Ir2NiSi6 (P-3m1); PBEsol; density of states within about 0.2 eV of the Fermi level 0.239 states/eV per atom
FeGa (Pm-3m); WC; density of states within about 0.2 eV of the Fermi level 1.159 states/eV per atom; mean Fermi velocity 2.800 10⁵ m/s; spin polarisation near the Fermi level -73.74 %; largest spin moment on one atom 0.714 μB
BaCu3O4 (Cmmm), +2% biaxial strain in the (010) plane; PBEsol+D3(BJ); density of states within about 0.2 eV of the Fermi level 0.337 states/eV per atom; spin polarisation near the Fermi level 0.08 %; largest spin moment on one atom 0.211 μB
WRu3Co2 (P-6m2); PBEsol; density of states within about 0.2 eV of the Fermi level 1.062 states/eV per atom; spin polarisation near the Fermi level 0.53 %; shear modulus (Hill average) 138.4 GPa; Young's modulus (Hill average) 359.0 GPa; elastic constant C11 479.6 GPa; elastic constant C12 216.9 GPa